Computed values

[TASK on r2SCAN geometries] InAlP₂ (P-4m2) with a substitutional Si concentration of 6.8×10²⁰/cm³ (6.25% of Al lattice sites), ordered alloy, periodic array of neutral dopants, at the undoped r2SCAN lattice, no spin-orbit coupling (remark: the same calculation in HSE06 missed its lab check; the sampled k-points may miss some valleys): Drude effective mass of the pure host with as many conduction electrons on a homogeneous positive background = 0.472 m_0, bare plasma energy of the jellium-doped host at the same electron density = 1.41 eV
[r2SCAN meta-GGA] AlP (F-43m) at a substitutional Se doping level of 3.8×10²⁰ cm⁻³ (P-site dopant fraction x = 1.56%), periodic array of neutral dopants, at the undoped r2SCAN lattice, no spin-orbit coupling (remark: the same calculation in HSE06 missed its lab check): rigid-band electron optical effective mass of the undoped host at equal carrier density = 0.387 m_0, unscreened plasma energy of the undoped host in the rigid-band approximation at the same electron concentration = 1.16 eV